Calculated properties

PBE0-D3(BJ)//ωB97X-D3(BJ) gives the removal of one chlorine atom from an isolated CoCl2(OH) molecule to leave CoCl(OH) (remark: not checked against measurements) a bond dissociation energy at 0 K of 2.14 eV.
r2SCAN-D4//ωB97X-D3(BJ) gives the gas-phase dissociation SiMe3(NC4H8) → SiMe3 + NC4H8 (ligand: pyrrolidino) (remark: not checked against measurements) a bond dissociation energy at 0 K of 3.67 eV.
r2SCAN-D4//ωB97X-D3(BJ) gives the gas-phase dissociation HfCpF → HfCp + F (remark: not checked against measurements) a bond dissociation energy at 0 K of 7.02 eV.
r2SCAN-D4//ωB97X-D3(BJ) gives the gas-phase dissociation NEt2 → NEt + C2H5 (parent molecule: diethylaminyl radical) (remark: not checked against measurements) a bond dissociation energy at 0 K of 2.92 eV.